Computed values

GaHf3N(110) surface (Cmcm), 6.4 Å thick layer; DFT-PBEsol; density of states N(E) averaged over approximately EF ± 0.2 eV 0.958 states/eV per atom
Ir2Rh3 (P21/m), (010) surface, 5.7 Å film; DFT-r2SCAN (remark: doubtful); density of states N(E) averaged over approximately EF ± 0.2 eV 1.440 states/eV per atom
Ga2AuLa3(110) surface (P4/mmm), 5.3 Å thick layer; rMS-RPBEl; density of states N(E) averaged over approximately EF ± 0.2 eV 1.196 states/eV per atom
Pd2LaMg2(100) surface (I4/mmm), 10.3 Å thick layer; DFT-HSE06 (remark: doubtful); density of states N(E) averaged over approximately EF ± 0.2 eV 0.394 states/eV per atom
Ca3Ir2Ge4 (C2/m); r²SCAN+SOC; density of states N(E) averaged over approximately EF ± 0.2 eV 0.410 states/eV per atom
Nb2GaC (R-3m), (11-20) surface, 6.2 Å film; DFT-HSE06; density of states N(E) averaged over approximately EF ± 0.2 eV 0.456 states/eV per atom
Mo2WNbC2(001) surface (P2_1), 6.1 Å thick layer; DFT-PBEsol; density of states N(E) averaged over approximately EF ± 0.2 eV 0.811 states/eV per atom
RhPt3 (P4/mmm), (110) surface, 5.8 Å film; DFT (LDA); density of states N(E) averaged over approximately EF ± 0.2 eV 1.919 states/eV per atom
Pt2LaB2C (I4/mmm); DFT-PBEsol; density of states N(E) averaged over approximately EF ± 0.2 eV 0.354 states/eV per atom
Ti4Co (I4/m), (100) surface, 7.0 Å film; DFT-r2SCAN; density of states N(E) averaged over approximately EF ± 0.2 eV 1.141 states/eV per atom
Al4Ni4CoTi(010) surface (Cm), 8.1 Å thick layer; HISS; density of states N(E) averaged over approximately EF ± 0.2 eV 0.347 states/eV per atom
NiAuSb(110) surface (F-43m), 6.4 Å thick layer; r²SCAN+rVV10 (remark: doubtful); density of states N(E) averaged over approximately EF ± 0.2 eV 0.536 states/eV per atom
Ag5Pt6(100) surface (C2/m), 22.1 Å thick layer; r²SCAN+SOC; density of states N(E) averaged over approximately EF ± 0.2 eV 0.679 states/eV per atom
Ni2Ir(001) surface (I4/mmm), 5.1 Å thick layer; HSE12 (remark: doubtful); density of states N(E) averaged over approximately EF ± 0.2 eV 1.082 states/eV per atom
ordered In0.8Ga0.2Te(100) surface (Immm), 8.6 Å thick layer; MS1; density of states N(E) averaged over approximately EF ± 0.2 eV 0.358 states/eV per atom
Mo4W2TaTi2(001) surface (C2/m), 6.7 Å thick layer; DFT-r2SCAN; density of states N(E) averaged over approximately EF ± 0.2 eV 1.040 states/eV per atom